Calculated properties

monoclinic SrCaRu2Si4 (strontium calcium ruthenium silicide) (space group Pm); r2SCAN; quadrupole coupling size (Ca) 0.209 MHz; highest NQR line (Ca) 0.043 MHz
cubic TlPd3O4 (thallium palladium oxide) (space group Fm-3m); r2SCAN; mean Bader basin volume (Tl) 21.5 Å³; mean Bader basin volume (Pd) 16.3 Å³; mean Bader basin volume (O) 10.2 Å³
orthorhombic Mg6Sn2Si (magnesium tin silicide) (space group Immm); r2SCAN; nearest neighbours (Mg–Si) 2.76 Å; nearest neighbours (Mg–Sn) 2.90 Å
tetragonal Sr2AlO4 (strontium aluminum oxide) (space group I4/mmm); r2SCAN; plasma frequency 1.34 eV; rms Fermi velocity 1.89 ×10⁵ m/s; resistivity times mean free path 55.2 ×10⁻¹⁶ Ω m²; lowest plasma frequency 1.15 eV; highest plasma frequency 1.43 eV; resistivity times mean free path along best axis 49.8 ×10⁻¹⁶ Ω m²